Task: estimate the PBE0-D3(BJ)/SMD//B3LYP-D4 with no outer waters and a literature proton hydration energy result for the aqueous half-reaction [Mn(NH3)6]³⁺ + e⁻ ⇌ [Mn(NH3)6]²⁺ (remark: the same calculation in ωB97M-V/SMD missed its lab check; the method's mean absolute error on like measurements is 0.38 V).
Answer: standard reduction potential vs SHE 0.90 V

Q: What does ωB97M-V/C-PCM//B3LYP-D4 with no outer waters and a literature proton hydration energy give for the aqueous half-reaction [Ru(C3H2O4)(H2O)4]⁺ + e⁻ ⇌ [Ru(C3H2O4)(H2O)4] (ligand, in any protonation state: malonate) (remark: the same calculation in ωB97M-V/SMD missed its lab check)?
A: The standard reduction potential vs SHE is 0.66 V.

Task: estimate the r²SCAN-D4/SMD//B3LYP-D4 with 12 explicit outer waters result for the aqueous half-reaction [MoO2Cl2(OH)(H2O)]⁻ + e⁻ ⇌ [MoO2Cl2(OH)]²⁻ + H2O (remark: the method's mean absolute error on like measurements is 0.30 V).
Answer: standard reduction potential vs SHE -0.39 V

Q: What does r²SCAN-D4/SMD//B3LYP-D4 with 12 explicit outer waters give for the aqueous half-reaction [TiCl(H2O)5]³⁺ + e⁻ ⇌ [TiCl(H2O)5]²⁺ (remark: the method's mean absolute error on like measurements is 0.30 V)?
A: The standard reduction potential vs SHE is -0.03 V.

Task: estimate the DLPNO-CCSD(T)/CBS//B3LYP-D4 plus ωB97M-V/SMD solvation with no outer waters result for the aqueous half-reaction [SnF(OH)5]²⁻ + 2 H⁺ + 2 e⁻ ⇌ [SnF(OH)3]²⁻ + 2 H2O (remark: the same calculation in ωB97M-V/SMD missed its lab check; the method's mean absolute error on like measurements is 0.29 V).
Answer: standard reduction potential vs SHE -0.19 V

Task: estimate the r²SCAN-D4/SMD//B3LYP-D4 with no outer waters result for the aqueous half-reaction [PtCl(OH)3(H2O)2] + 2 H⁺ + 2 e⁻ ⇌ [PtCl(OH)(H2O)2] + 2 H2O (remark: the same calculation in ωB97M-V/SMD missed its lab check; the method's mean absolute error on like measurements is 0.26 V).
Answer: standard reduction potential vs SHE 0.82 V

Task: estimate the ωB97M-V/SMD//B3LYP-D4 with no outer waters result for the aqueous half-reaction [AsO2(OH)2]⁻ + 2 H⁺ + 2 e⁻ ⇌ [AsO(OH)2]⁻ + H2O (remark: this method missed its lab check; the method's mean absolute error on like measurements is 0.49 V).
Answer: standard reduction potential vs SHE 0.35 V

Q: What does r²SCAN-D4/SMD//B3LYP-D4 with no outer waters and a literature proton hydration energy give for the aqueous half-reaction [MoF3(OH)(H2O)2] + e⁻ ⇌ [MoF3(OH)(H2O)2]⁻ (remark: the same calculation in ωB97M-V/SMD missed its lab check; the method's mean absolute error on like measurements is 0.26 V)?
A: The standard reduction potential vs SHE is -0.95 V.

Task: estimate the ωB97M-V/SMD//B3LYP-D4 with no outer waters result for the reduction [Pd(OH)₅(H₂O)]⁻ + 2 H⁺ + 2 e⁻ → [Pd(OH)₃(H₂O)]⁻ + 2 H₂O in aqueous solution (remark: this method missed its lab check; the method's mean absolute error on like measurements is 0.49 V).
Answer: standard reduction potential vs SHE 1.54 V

Q: What does LC-ωPBE-D3(BJ)/SMD//B3LYP-D4 with no outer waters and a literature proton hydration energy give for the aqueous half-reaction [Au(C2O4)(H2O)2]⁺ + 2 e⁻ ⇌ [Au(C2O4)(H2O)]⁻ + H2O (ligand, in any protonation state: oxalate) (remark: the same calculation in ωB97M-V/SMD missed its lab check; the method's mean absolute error on like measurements is 0.44 V)?
A: The standard reduction potential vs SHE is 1.32 V.

Task: estimate the ωB97M-V/SMD//B3LYP-D4 with no outer waters result for the aqueous half-reaction [Cu(OH)(H2O)5]²⁺ + H⁺ + e⁻ ⇌ [Cu(H2O)6]²⁺ (remark: this method missed its lab check; the method's mean absolute error on like measurements is 0.49 V; a ligand is largely a radical, so the oxidation state is only formal).
Answer: standard reduction potential vs SHE 2.82 V

Task: estimate the r²SCAN-D4/SMD//B3LYP-D4 with no outer waters and a literature proton hydration energy result for the aqueous half-reaction [Cu(N2H4)(H2O)5]²⁺ + e⁻ ⇌ [Cu(N2H4)(H2O)2]⁺ + 3 H2O (ligand, in any protonation state: hydrazine) (remark: the same calculation in ωB97M-V/SMD missed its lab check; the method's mean absolute error on like measurements is 0.26 V).
Answer: standard reduction potential vs SHE 0.23 V

Q: What does r²SCAN-D4/SMD//B3LYP-D4 with 12 explicit outer waters give for the aqueous half-reaction [RuO2(H2O)4]²⁺ + 2 H⁺ + 2 e⁻ ⇌ [RuO(H2O)5]²⁺ (remark: the method's mean absolute error on like measurements is 0.30 V)?
A: The standard reduction potential vs SHE is 1.03 V.

Task: estimate the r²SCAN-D4/SMD//B3LYP-D4 with 12 explicit outer waters result for the aqueous half-reaction [MoF5(H2O)] + e⁻ ⇌ [MoF5(H2O)]⁻ (remark: the method's mean absolute error on like measurements is 0.30 V).
Answer: standard reduction potential vs SHE 0.53 V

Q: What does ωB97M-V/SMD//B3LYP-D4 with no outer waters and a literature proton hydration energy give for the aqueous half-reaction [MoO2(OH)2(H2O)] + e⁻ ⇌ [MoO(OH)4]⁻ (remark: this method missed its lab check; the method's mean absolute error on like measurements is 0.49 V)?
A: The standard reduction potential vs SHE is 0.09 V.

Q: What does ωB97M-V/SMD//B3LYP-D4 with 12 explicit outer waters give for the aqueous half-reaction [Cu(OH)3(H2O)] + H2O + H⁺ + e⁻ ⇌ [Cu(OH)2(H2O)3] (remark: the method's mean absolute error on like measurements is 0.19 V)?
A: The standard reduction potential vs SHE is 2.41 V.

Q: What does ωB97M-V/C-PCM//B3LYP-D4 with no outer waters and a literature proton hydration energy give for the electrode reaction [Ru(SO₄)(H₂O)₅]⁺ + e⁻ = [Ru(SO₄)(H₂O)₅] in aqueous solution (ligand, in any protonation state: sulfate) (remark: the same calculation in ωB97M-V/SMD missed its lab check; a structure keeps a stray imaginary mode)?
A: The standard reduction potential vs SHE is 0.90 V.

Task: estimate the LC-ωPBE-D3(BJ)/SMD//B3LYP-D4 with no outer waters and a literature proton hydration energy result for the aqueous half-reaction [VO(OH)(H2O)4]²⁺ + e⁻ ⇌ [VO(OH)(H2O)4]⁺ (remark: the same calculation in ωB97M-V/SMD missed its lab check; the method's mean absolute error on like measurements is 0.44 V).
Answer: standard reduction potential vs SHE 1.74 V

Task: estimate the ωB97M-V/SMD//B3LYP-D4 with 12 explicit outer waters result for the aqueous half-reaction [Fe(CN)4(H2O)2]⁻ + e⁻ ⇌ [Fe(CN)4(H2O)2]²⁻ (ligand, in any protonation state: cyanide) (remark: the method's mean absolute error on like measurements is 0.19 V; a species may have a lower form).
Answer: standard reduction potential vs SHE 0.47 V

Task: estimate the PBE0-D3(BJ)/SMD//B3LYP-D4 with no outer waters result for the aqueous half-reaction [MoF3(OH)2(H2O)]⁻ + H⁺ + e⁻ ⇌ [MoF3(OH)(H2O)2]⁻ (remark: the same calculation in ωB97M-V/SMD missed its lab check; the method's mean absolute error on like measurements is 0.38 V).
Answer: standard reduction potential vs SHE -0.47 V

Task: estimate the ωB97M-V/C-PCM//B3LYP-D4 with no outer waters and a literature proton hydration energy result for the aqueous half-reaction [Co(C2H8N2)(H2O)4]³⁺ + e⁻ ⇌ [Co(C2H8N2)(H2O)4]²⁺ (ligand, in any protonation state: ethylenediamine) (remark: the same calculation in ωB97M-V/SMD missed its lab check).
Answer: standard reduction potential vs SHE 2.45 V

Task: estimate the LC-ωPBE-D3(BJ)/SMD//B3LYP-D4 with no outer waters result for the reduction [TeO(OH)₅]⁻ + 2 H⁺ + 2 e⁻ → [TeO₂(OH)]⁻ + 3 H₂O in aqueous solution (remark: the same calculation in ωB97M-V/SMD missed its lab check; the method's mean absolute error on like measurements is 0.44 V).
Answer: standard reduction potential vs SHE 0.99 V

Q: What does r²SCAN-D4/SMD//B3LYP-D4 with 12 explicit outer waters give for the aqueous half-reaction [VO(OH)3] + H2O + e⁻ ⇌ [VO(OH)3(H2O)]⁻ (remark: the method's mean absolute error on like measurements is 0.30 V)?
A: The standard reduction potential vs SHE is -0.14 V.

Q: What does ωB97M-V/SMD//B3LYP-D4 with 12 explicit outer waters give for the aqueous half-reaction [RuF(OH)3(H2O)2] + H⁺ + e⁻ ⇌ [RuF(OH)2(H2O)3] (remark: the method's mean absolute error on like measurements is 0.19 V)?
A: The standard reduction potential vs SHE is 1.05 V.

Task: estimate the LC-ωPBE-D3(BJ)/SMD//B3LYP-D4 with no outer waters and a literature proton hydration energy result for the aqueous half-reaction [Cr(OH)(H2O)5]²⁺ + e⁻ ⇌ [Cr(OH)(H2O)4]⁺ + H2O (remark: the same calculation in ωB97M-V/SMD missed its lab check; the method's mean absolute error on like measurements is 0.44 V).
Answer: standard reduction potential vs SHE -0.13 V

Q: What does r²SCAN-D4/SMD//B3LYP-D4 with 12 explicit outer waters give for the aqueous half-reaction [Sn(OH)2(H2O)4]²⁺ + 2 H⁺ + 2 e⁻ ⇌ [Sn(H2O)5]²⁺ + H2O (remark: the method's mean absolute error on like measurements is 0.30 V)?
A: The standard reduction potential vs SHE is 0.12 V.

Q: What does ωB97M-V/C-PCM//B3LYP-D4 with no outer waters give for the aqueous half-reaction [MoF3(OH)(H2O)2] + H⁺ + e⁻ ⇌ [MoF3(H2O)3] (remark: the same calculation in ωB97M-V/SMD missed its lab check)?
A: The standard reduction potential vs SHE is -0.10 V.

Task: estimate the ωB97M-V/SMD//B3LYP-D4 with no outer waters and a literature proton hydration energy result for the aqueous half-reaction [Fe(C6H5N3)(H2O)5]³⁺ + e⁻ ⇌ [Fe(C6H5N3)(H2O)5]²⁺ (ligand, in any protonation state: benzotriazole) (remark: this method missed its lab check; the method's mean absolute error on like measurements is 0.49 V).
Answer: standard reduction potential vs SHE 1.94 V

Q: What does ωB97M-V/SMD//B3LYP-D4 with no outer waters and a literature proton hydration energy give for the aqueous half-reaction [MoO3F2(H2O)]²⁻ + e⁻ ⇌ [MoO2F2(OH)2]³⁻ (remark: this method missed its lab check; the method's mean absolute error on like measurements is 0.49 V)?
A: The standard reduction potential vs SHE is -1.26 V.

Q: What does ωB97M-V/SMD//B3LYP-D4 with 12 explicit outer waters give for the aqueous half-reaction [Cu(C2F3O2)(H2O)5]⁺ + e⁻ ⇌ [Cu(C2F3O2)(H2O)3] + 2 H2O (ligand, in any protonation state: trifluoroacetate) (remark: the method's mean absolute error on like measurements is 0.19 V)?
A: The standard reduction potential vs SHE is 0.05 V.

Task: estimate the r²SCAN-D4/SMD//B3LYP-D4 with 12 explicit outer waters result for the aqueous half-reaction [Cu(C2H6O7P2)(H2O)3] + e⁻ ⇌ [Cu(C2H6O7P2)(H2O)2]⁻ + H2O (ligand, in any protonation state: 1-hydroxyethane-1,1-diphosphonate) (remark: the method's mean absolute error on like measurements is 0.30 V).
Answer: standard reduction potential vs SHE -0.03 V

Q: What does PBE0-D3(BJ)/SMD//B3LYP-D4 with no outer waters give for the aqueous half-reaction [MoOF3(OH)(H2O)] + H⁺ + e⁻ ⇌ [MoOF3(H2O)2] (remark: the same calculation in ωB97M-V/SMD missed its lab check; the method's mean absolute error on like measurements is 0.38 V)?
A: The standard reduction potential vs SHE is 0.64 V.